Computed values

crystal; space group; method; computed least direct gap [eV]
Bi14O14(TeO3)4TeSe2; Fmm2; HSE06; 1.86